Calculated properties

DFT-PBEsol run on Cu₂Zn₃ [Fdd2], (010) facet, thickness t = 9.2 Å finished: surface energy = 1.47 J/m²